Calculated properties

formula & system & theory & Bader charge of the Zn atom [e] & total Bader charge of the ligands [e] & outward displacement of the Zn atom [Å] & length of the Zn atom's shortest bond to the surface [Å] & number of the Zn atom's remaining bonds to the surface \\
\hline
ZnF$_{2}$ (110) surface & top Zn atom (originally bonded to 5 F) carrying 1 en (en = ethylenediamine), A = 1.65 nm² per surface cell & r²SCAN+rVV10 & 1.47 & 0.31 & 0.11 & 2.01 & 5 \\